First-principles data

* ZrTaSi (space group I4/mmm, No. 139): optB88-vdW wavenumber of the lowest-lying optical phonon at the Brillouin zone centre (negative if imaginary) 130.2 cm⁻¹
* Cu3Te2 (space group R32, No. 155): DFT-PBEsol wavenumber of the lowest-lying optical phonon at the Brillouin zone centre (negative if imaginary) 58.32 cm⁻¹